Computed values

We ran DFT-PBEsol on Cu2CdSnTe4 (I-42m) (+3% uniaxial strain along [110], other dimensions held) and found that its strain energy E$_{s}$ is 6.230 meV per atom and its uniaxial stress (tension positive) is 2.321 GPa.
We ran PET-OMat-S (machine-learned potential) on ordered In$_{0.75}$Ga$_{0.25}$As$_{0.5}$Sb$_{0.5}$ (Pmm2) (+0.5% strain applied along the [010] axis) and found that its strain energy E$_{s}$ is 0.149 meV per atom and its uniaxial stress (tension positive) is 0.301 GPa.
We ran rev-vdW-DF2 on Ge$_{6}$SnTe$_{8}$ (R-3) (under +1.5% shear between [11-20] and [0001]) and found that its strain energy E$_{s}$ is 0.113 meV per atom and its shear stress τ is 0.081 GPa.
When ordered Sn$_{0.2}$Ge$_{0.8}$Se (C2/m) (+1% strain applied along the [100] axis) is calculated with DFT-PBEsol, the strain energy E$_{s}$ is 0.492 meV per atom and the uniaxial stress (tension positive) is 0.742 GPa.
We ran GFN1-xTB (tight binding) on orthorhombic Bi2Se3 (Pnma) (-1.5% biaxial strain in the (001) plane) (remark: doubtful: it relaxed to a cell whose proportions differ from the given one's by over 8%) and found that its strain energy E$_{s}$ is 3.494 meV per atom and its average in-plane stress (tensile positive) is -1.507 GPa.
When α-cristobalite SiO2 (P41212) (+4.5% shear strain between [001] and [100]) is calculated with DFT-HSE06, the strain energy E$_{s}$ is 7.322 meV per atom and the shear stress τ is 3.338 GPa.
When rock salt cadmium sulfide (Fm-3m) ((110) plane strained biaxially by -1.5%) is calculated with DFT-PBEsol, the strain energy E$_{s}$ is 4.033 meV per atom and the average in-plane stress (tensile positive) is -2.175 GPa.
We ran DFT-PBEsol on ordered InP$_{0.8}$Sb$_{0.2}$ (I-4m2) (-0.75% strain applied along the [001] axis) and found that its strain energy E$_{s}$ is 0.232 meV per atom and its uniaxial stress (tension positive) is -0.369 GPa.